DFT results

According to r2SCAN+rVV10, Ca₃Al₂O₆ (No. 139) has a shear elastic modulus of 81 GPa and a Young's modulus E of 207 GPa. In the lab, Ca3Al2O6 (Pa-3) shows a Young's modulus of 145 GPa. At the r2SCAN+U level, Sr2Fe2O5 (Ima2) shows a shear elastic modulus of 57 GPa and a Young's modulus E of 149 GPa. According to r2SCAN+rVV10, La5YO6Te3 (Imm2) has a shear elastic modulus of 38 GPa and a Young's modulus E of 98 GPa. At the r2SCAN+rVV10 level, InSn₂Sb (No. 122) shows a shear elastic modulus of 21 GPa and a Young's modulus E of 54 GPa.